Computed values

Ca3HfZr2N6 (space group C2/m) by r2SCAN => valence-band separation Ev1 − Ev2 0.00 eV
CaAu₂Br₈ (space group I422) by r2SCAN+rVV10 => valence-band separation Ev1 − Ev2 0.00 eV
AgTa₃O₈ (space group P2₁/c) by r2SCAN => valence-band separation Ev1 − Ev2 0.00 eV
NaLiThBr₆ (space group P3̄1c) by r2SCAN+rVV10 => valence-band separation Ev1 − Ev2 0.00 eV
olivine-type sodium tetrafluoroberyllate by r2SCAN => valence-band separation Ev1 − Ev2 0.00 eV
platinum tetrafluoride (space group P2/c) by r2SCAN+rVV10 => valence-band separation Ev1 − Ev2 0.00 eV
C₄H₂O₄ (space group P2₁/m) by r2SCAN+rVV10 => valence-band separation Ev1 − Ev2 0.00 eV
C₁₆H₁₀N₄ (space group C2) by r2SCAN+rVV10 => valence-band separation Ev1 − Ev2 0.05 eV
ZnGa₂Te₃S (space group P1) by r2SCAN+rVV10 => valence-band separation Ev1 − Ev2 0.02 eV
LiMg₂ScSe₄ (space group P2/m) by r2SCAN => valence-band separation Ev1 − Ev2 0.00 eV
Ag3Sc3ZrSe8 (space group R-3m) by r2SCAN => valence-band separation Ev1 − Ev2 0.00 eV
BiZrNbO6 (space group P-31c) by r2SCAN => valence-band separation Ev1 − Ev2 1.10 eV
RbSmCdCl6 (space group P-31c) by r2SCAN+rVV10 => valence-band separation Ev1 − Ev2 0.00 eV
Sr₂LaGaO₅ (space group Fmmm) by r2SCAN => valence-band separation Ev1 − Ev2 0.09 eV
Ba2HfOS3 (space group Immm) by r2SCAN => valence-band separation Ev1 − Ev2 0.05 eV
Zn4TeSe2S (space group I-42m) by r2SCAN => valence-band separation Ev1 − Ev2 0.01 eV